LDA run on NaCl-type MgO–ZnO superlattice with (110) orientation, alternating 1 and 1 cation planes, zero stress (remark: not checked against measurements) finished: energy relative to 0.5 rock-salt MgO + 0.5 wurtzite ZnO = 91.3 meV per formula unit